intermetallic La6InAgZn4 (I4/mmm), -2.4% uniaxial deformation along [001] by PBEsol -> lowest Γ-point phonon frequency excluding acoustic modes (imaginary reported as negative) 24.18 cm⁻¹